{"formula": "an isolated pair of neutral Zn and Y atoms", "case": "lowest electronic state found, classical scattering by the repulsive part of the potential, by centre-of-mass energy", "xc": "scalar-relativistic MP2", "remark": "not checked against measurements; less sure, as one determinant describes the pair poorly", "momentum-transfer cross section (at 100 eV) [Å²]": 4.08, "momentum-transfer cross section (at 300 eV) [Å²]": 2.50, "momentum-transfer cross section (at 1000 eV) [Å²]": 1.39, "momentum-transfer cross section (at 3000 eV) [Å²]": 0.740}
{"formula": "(101)-oriented ZrAl3 surface", "sg": "I4/mmm", "case": "outer planes as cut: Al/Al/Al/Zr at depths of 0.0/0.5/1.0/1.5 Å, axes: 4.0 × 4.0 × 17.3 Å", "xc": "rev-vdW-DF2", "remark": "not checked against measurements", "surface energy (at mid-range chemical potentials) [J/m²]": 1.92, "surface energy (Al-poor limit) [J/m²]": 1.96, "surface energy (Al-rich limit) [J/m²]": 1.88}
{"formula": "the gas-phase dissociative electron attachment e⁻ + NiO(OH) → NiO + OH⁻", "xc": "PBE0-D3(BJ)//ωB97X-D3(BJ)", "remark": "not checked against measurements", "thermochemical threshold energy at 0 K [eV]": 1.92}
{"formula": "Al", "sg": "Fm-3m", "case": "brittle cleavage along a (111) sheet of Pd solutes occupying Al lattice sites, palladium sheet concentration 3.63/nm², equivalent to 1 in every 4 primitive planar cells, neutral supercell, split at an interlayer distance of 2.30 Å", "xc": "r2SCAN", "remark": "not checked against measurements", "relaxed work of separation (both faces together) [J/m²]": 1.837}
{"formula": "β-Si3N4", "case": "pair made of the N vacancy and a Ti substitutional on Si, charge -3, spin 1, on the N site with 3 Si at a mean 1.74 Å, about Cs symmetry, nucleus: Si with 4 N at 1.66 to 1.76 Å, 3.3 Å from the atom with the most spin", "xc": "r²SCAN on HSE06 geometries", "remark": "the ground state is unsure; the isotropic part lacks core polarization", "isotropic ²⁹Si hyperfine coupling a [MHz]": -13.7, "axial ²⁹Si hyperfine coupling b (A∥ = a + 2b) [MHz]": -0.87}
{"formula": "gas-phase dissociation Ru(CO)2(PMe3) → Ru(CO)2 + PMe3", "xc": "B2GP-PLYP-D3(BJ)//ωB97X-D3(BJ)", "remark": "not checked against measurements", "bond dissociation energy at 0 K [eV]": 2.15}
{"formula": "wurtzite CdSe", "sg": "P6_3mc", "case": "Sb substitutional on Cd", "xc": "r²SCAN+rVV10", "Bader charge of the Sb atom (defect charge +2) [e]": 1.10, "Bader charge of the Sb atom (defect charge +1) [e]": 1.03}
{"formula": "amorphous SiO2 surface with an OH density of 4.1 nm⁻²", "case": "butylsilane adsorbed, simulation cell cross-section 1.45 nm²", "xc": "HSE06-D3(BJ)//r²SCAN+rVV10", "remark": "not checked against measurements; one patch of a glass that a learned potential made; the slab has a lower form", "molecular adsorption energy (negative if bound) [eV]": -0.83}
{"formula": "amorphous InGaZnO4 (cooled at 270 K/ps)", "case": "Zn atom (bonded to 4 O; 2.40 Å from the defect) at interstitial H (charge -1; as a hydroxyl; nearest metals Zn at 2.4 Å, Ga at 2.4 Å, Ga at 2.5 Å, In at 2.7 Å and Zn at 2.7 Å)", "xc": "HSE06 on r²SCAN geometries", "remark": "such values missed their lab check; a learned potential made the glass; the structure isn't a minimum in HSE06; it may ionize in a larger cell; metals trap two of the electrons, and in HSE06 such forms are almost never as stable as charge +1", "quadrupole coupling C_Q of ⁶⁷Zn [MHz]": -15.4}
{"formula": "hydroxylated monoclinic HfO2(001), with 7.6 bridging OH per nm²", "case": "band of the bend of OH bonded to two Hf (the 3rd highest in wavenumber of 3 such; 3 modes per cell) at the reacting site before the step O-H* + HfCl4 → O-HfCl3* + HCl, 1.1 nm² cell", "xc": "rev-vdW-DF2", "remark": "not checked against measurements; less sure, as it couples to atoms that were held", "infrared intensity (per cell, field normal to the surface) [km/mol]": 35}
{"formula": "Si-substituted anatase TiO2 (4 Si on Ti sites per 8 formula units)", "case": "stress-free P2221 structure, one SQS configuration, indexed on the ideal anatase cell with a ≤ b, 0 K single-domain value at constant strain", "xc": "PBEsol", "remark": "the same calculation in r2SCAN+rVV10 missed its lab check", "permittivity between fields of ±1 MV/cm (along b)": 21.9, "polarization induced by 1 MV/cm (along b) [μC/cm²]": 1.85, "energy density stored at 1 MV/cm (along b) [J/cm³]": 0.93}
{"formula": "fcc Al(111) under a thin melt-quenched Al2O3 layer", "case": "layer of 50 atoms per nm², mean of 2 samples, 111 Å² surface cell", "xc": "r²SCAN + Boltzmann transport", "remark": "this method missed its lab check; a learned potential made the layer", "diffuseness 1 - p of electron scattering (share of drift momentum lost, 0 if specular)": 0.822, "added resistivity times thickness per surface of a thick film [μΩ cm nm]": 7.78}
{"formula": "C at the Cu(111)/Ta-terminated rock-salt TaN(111) coincidence interface", "case": "site of lowest segregation energy, one solute atom per 0.72 nm², near-coincidence match of 13:9 surface cells, in-plane rotation 13.9°, misfit accommodated by straining TaN -2.3% and -2.3%", "xc": "r2SCAN", "remark": "an idealized interface, with no sites tried inside the TaN; the partner has distorted", "shortest C-Cu distance from the solute [Å]": 1.93, "shortest C-Ta distance from the solute [Å]": 2.09, "Bader charge of the C solute [e]": -1.45, "Voronoi volume of the C solute [Å³]": 9.0}
{"formula": "SrCu2As2", "sg": "I4/mmm", "case": "geometry optimized at the r²SCAN level", "xc": "r²SCAN + SOC + Boltzmann transport with a constant relaxation time", "remark": "the same calculation in r2SCAN missed its lab check on Hall coefficients for a constant mean free path", "ordinary weak-field Hall coefficient at 295 K (negative if electron-like) (field along a) [×10⁻¹⁰ m³/C]": 7.68, "ordinary weak-field Hall coefficient at 295 K (negative if electron-like) (field along c) [×10⁻¹⁰ m³/C]": 0.977, "ordinary weak-field Hall coefficient at 295 K (negative if electron-like) (averaged over directions) [×10⁻¹⁰ m³/C]": 5.45}
{"formula": "the reaction Al(acac)(CH3)2* → Al(CH3)2* + acac* on Ru(0001)", "case": "acac: acetylacetonate", "xc": "harmonic transition-state theory on r²SCAN+rVV10//rev-vdW-DF2", "remark": "the same calculation in rev-vdW-DF2 missed its lab check on barriers; a pose with a barely broken bond is lower; only an estimate, as no saddle converged; further bonds break past the saddle", "log10 of the forward rate constant in s⁻¹ (200 °C)": 1.9, "log10 of the forward rate constant in s⁻¹ (300 °C)": 4.2, "log10 of the forward rate constant in s⁻¹ (400 °C)": 5.7}
{"formula": "Pt", "sg": "Fm-3m", "case": "freestanding 1.8 nm thick membrane with (110) surface orientation, made, [1-10] transport, 13 ML slab, 300 K", "xc": "PBEsol", "remark": "not checked against measurements", "ballistic conductance per width (Fermi level shifted by -0.2 eV) [G₀/nm]": 41.3, "ballistic conductance per width (Fermi level shifted by -0.1 eV) [G₀/nm]": 44.6, "ballistic conductance per width (Fermi level shifted by +0.1 eV) [G₀/nm]": 38.4, "ballistic conductance per width (Fermi level shifted by +0.2 eV) [G₀/nm]": 32.8}
{"formula": "Co(tmeda) adsorbed on Si-terminated CoSi2(111) precovered with 2.7 Co per nm²", "case": "1.12 nm² cell, tmeda: tetramethylethylenediamine", "xc": "optB88-vdW//rev-vdW-DF2", "remark": "the same calculation in rev-vdW-DF2 missed its lab check on clean surfaces", "formation energy (against Co(s), CH4(g), NH3(g) and H2(g)) [eV]": 3.39, "change in adsorption energy from the clean surface (positive if weaker) [eV]": -0.26}
{"formula": "amorphous InGaZnO_x (In/Ga/Zn molar ratio 10/1/1)", "case": "O atom (neighbours Ga at 1.84 Å (which has 4 O), In at 2.08 Å (5 O), In at 2.13 Å (5 O)), quenched structure 1, no defects, broadening of 1 eV, energy axis shifted so the ZnO peak matches experiment", "xc": "r²SCAN with a full core hole", "remark": "not checked against measurements; a learned potential made the glass", "peak cross-section of the O K-edge absorption (1st of 2 peaks) [Mb]": 1.03, "peak cross-section of the O K-edge absorption (2nd of 2 peaks) [Mb]": 0.68}
{"formula": "adsorbed atomic aluminum on Al/Ni-terminated NiAl(110)", "case": "cell cross-section 0.94 nm^2", "xc": "r²SCAN+rVV10//rev-vdW-DF2", "remark": "not checked against measurements; at best metastable in rev-vdW-DF2", "mean formation energy per adsorbate (14.9 per nm², against Al(s)) [eV]": -0.23}
{"formula": "the gas-phase dissociative electron attachment e⁻ + RuBr2 → RuBr + Br⁻", "xc": "ωB97M-V//ωB97X-D3(BJ)", "remark": "not checked against measurements", "thermochemical threshold energy at 0 K [eV]": -0.14}
{"formula": "gas-phase dissociation Sn(O)Me2⁻ → Sn(O)Me⁻ + CH3", "xc": "ωB97M-V//ωB97X-D3(BJ)", "remark": "not checked against measurements", "dissociation energy at 0 K [eV]": 1.32}
{"formula": "aqueous-phase scission of the silicon–nitrogen bond in Si(NH2)3-NHCH3 (a molecular model for SiCN) by H3PO4", "case": "explicit solvation by 3 further H2O, 1 mol dm⁻³ etchant, by an associative mechanism", "xc": "ωB97M-V/C-PCM//B3LYP-D4", "remark": "this method missed its lab check; the change with temperature is unreliable; probably overstates the barrier, as another protonated group would leave first; ωB97M-V's Si-N barriers are far below those from measured etch rates", "log10 of the Eyring rate per bond in s⁻¹ (80 °C, 1 mol/L of etchant)": 5.0, "log10 of the Eyring rate per bond in s⁻¹ (160 °C, 1 mol/L of etchant)": 6.5}
{"formula": "the aqueous equilibrium [Au(H2O)2]⁺ + S2O3²⁻ ⇌ [Au(S2O3)(H2O)]⁻ + H2O", "case": "ligand, in any protonation state: thiosulfate", "xc": "DLPNO-CCSD(T)/CBS//B3LYP-D4 plus ωB97M-V/SMD solvation with no outer waters", "remark": "the same calculation in ωB97M-V/SMD missed its lab check; the method's mean absolute error on like measurements is 9.5 log units", "log10 of the binding constant at 25 °C": 28.8}
{"formula": "dimerized Ge(100) (2×1) with a monolayer of H, one on each dimer atom", "case": "surface Ge atom (bonded to 3 Ge, and to Mo of the adsorbate; level with the adsorbate-free surface's top heavy atom) beside the adsorbed product of the step Ge-H* + MoO2Cl2 → Ge-MoO2Cl* + HCl, at a coverage of 0.78/nm²", "xc": "PBEsol ΔSCF on r²SCAN+rVV10 geometries", "remark": "its lab check passed, but had no case like this; a 3p hole stands in for the 3d one; the product may have lower forms", "core-level Ge 3d5/2 binding energy (from the vacuum level of the adsorbate-free surface, calibrated to one measured line) [eV]": 33.66, "core-level Ge 3d5/2 binding-energy shift (relative to the substrate's own line) [eV]": -0.04}